DFT results

CHC/Ir(211), surface cell area 1.09 nm² / RPBE//rev-vdW-DF2 (remark: at best metastable in rev-vdW-DF2) / mean formation energy per adsorbate (10.1 per nm², against CH4(g) and H2(g)) 3.69 eV
adlayer of Cp on Si/Ti-terminated C54-TiSi2(131) (axes a < b < c), surface cell area 1.11 nm² / rev-vdW-DF2 (remark: not checked against measurements; a forced packing, past saturation) / mean formation energy per adsorbate (4.5 per nm², against CH4(g) and H2(g)) 5.36 eV / mean formation energy per adsorbate (5.4 per nm², against CH4(g) and H2(g)) 5.77 eV
an adlayer of C2H5 on Al/Rh-terminated RhAl(110), 1.01 nm² cell / rev-vdW-DF2 (remark: not checked against measurements; a forced packing, past saturation) / mean formation energy per adsorbate (9.9 per nm², against CH4(g) and H2(g)) 2.28 eV
HCOO/Mo(110), surface cell area 1.12 nm² / rev-vdW-DF2 (remark: at best metastable in rev-vdW-DF2; a forced packing, past saturation) / mean formation energy per adsorbate (12.5 per nm², against H2O(g), CH4(g) and H2(g)) 1.43 eV
adlayer of TaCp on Si-terminated TaSi2(10-12), surface cell area 2.04 nm² / rev-vdW-DF2 (remark: not checked against measurements; the surface itself rearranges) / mean formation energy per adsorbate (2.0 per nm², against Ta(s), CH4(g) and H2(g)) 3.73 eV / mean formation energy per adsorbate (2.5 per nm², against Ta(s), CH4(g) and H2(g)) 3.80 eV / mean formation energy per adsorbate (2.9 per nm², against Ta(s), CH4(g) and H2(g)) 3.95 eV / mean formation energy per adsorbate (3.4 per nm², against Ta(s), CH4(g) and H2(g)) 4.15 eV
CN on Ti5Si3(0001) with mixed Si/Ti termination, surface cell area 1.44 nm² / RPBE//rev-vdW-DF2 (remark: not checked against measurements; the surface itself rearranges; at best metastable in rev-vdW-DF2; its magnetic state may differ from rev-vdW-DF2's) / mean formation energy per adsorbate (6.9 per nm², against CH4(g), NH3(g) and H2(g)) 2.46 eV / mean formation energy per adsorbate (8.3 per nm², against CH4(g), NH3(g) and H2(g)) 2.58 eV
an adlayer of CH3O on Si-terminated hexagonal MoSi2(10-11), 1.07 nm² cell / r²SCAN+rVV10//rev-vdW-DF2 (remark: not checked against measurements; the surface itself rearranges; may be far too high, as forms that rebuild the surface were set aside) / mean formation energy per adsorbate (11.2 per nm², against CH4(g), H2O(g) and H2(g)) 0.31 eV / mean formation energy per adsorbate (12.2 per nm², against CH4(g), H2O(g) and H2(g)) 0.44 eV / mean formation energy per adsorbate (14.1 per nm², against CH4(g), H2O(g) and H2(g)) 0.67 eV
CoSi2(111)-Si surface carrying an atomic Co adlayer, surface cell area 1.12 nm² / r²SCAN+rVV10//rev-vdW-DF2 (remark: not checked against measurements; the surface itself rearranges; may include the slab's own magnetism) / mean formation energy per adsorbate (23.3 per nm², against Co(s)) 0.28 eV
adlayer of RuCp on Ru(10-15), surface cell area 1.35 nm² / RPBE//rev-vdW-DF2 (remark: not checked against measurements; at best metastable in rev-vdW-DF2) / mean formation energy per adsorbate (3.7 per nm², against Ru(s), CH4(g) and H2(g)) 6.47 eV
CHC adlayer on the Al-terminated θ-CuAl2(001) surface, surface cell area 1.46 nm² / r²SCAN+rVV10//rev-vdW-DF2 (remark: not checked against measurements; the surface itself rearranges; lies above a mixture of thinner and denser layers in rev-vdW-DF2) / mean formation energy per adsorbate (4.1 per nm², against CH4(g) and H2(g)) 3.64 eV
N(CH3)2/t-WSi2(112), Si-terminated surface, surface cell area 1.24 nm² / rev-vdW-DF2 (remark: not checked against measurements; the surface itself rearranges) / mean formation energy per adsorbate (5.6 per nm², against CH4(g), NH3(g) and H2(g)) 1.06 eV / mean formation energy per adsorbate (6.4 per nm², against CH4(g), NH3(g) and H2(g)) 1.35 eV
Mo/N-terminated (001) surface of β-phase Mo2N with a layer of adsorbed F atoms, surface cell area 1.08 nm² / RPBE//rev-vdW-DF2 (remark: not checked against measurements; the surface itself rearranges; at best metastable in rev-vdW-DF2; may be far too high, as forms that rebuild the surface were set aside) / mean formation energy per adsorbate (20.4 per nm², against F2(g)) -2.61 eV
Si-terminated (210) surface of TiSi (indexed with b < c < a) with a layer of adsorbed Br atoms, surface cell area 0.97 nm² / r²SCAN+rVV10//rev-vdW-DF2 (remark: not checked against measurements) / mean formation energy per adsorbate (9.2 per nm², against Br2(g)) -1.59 eV / mean formation energy per adsorbate (10.3 per nm², against Br2(g)) -1.37 eV
an adlayer of atomic O on Si-terminated NiSi2(111), 1.15 nm² cell / r²SCAN+rVV10//rev-vdW-DF2 (remark: not checked against measurements; the surface itself rearranges; lies above a mixture of thinner and denser layers in rev-vdW-DF2) / mean formation energy per adsorbate (5.2 per nm², against O2(g)) -2.70 eV / mean formation energy per adsorbate (7.8 per nm², against O2(g)) -2.89 eV
CHC on CoAl(110) with mixed Al/Co termination, surface cell area 0.91 nm² / RPBE//rev-vdW-DF2 (remark: not checked against measurements; at best metastable in rev-vdW-DF2) / mean formation energy per adsorbate (9.9 per nm², against CH4(g) and H2(g)) 4.22 eV
CH3CH(CH2)CH3 on NiAl(110) with mixed Al/Ni termination, surface cell area 0.94 nm² / optB88-vdW//rev-vdW-DF2 (remark: not checked against measurements; at best metastable in rev-vdW-DF2; a forced packing, past saturation) / mean formation energy per adsorbate (8.5 per nm², against CH4(g) and H2(g)) 5.63 eV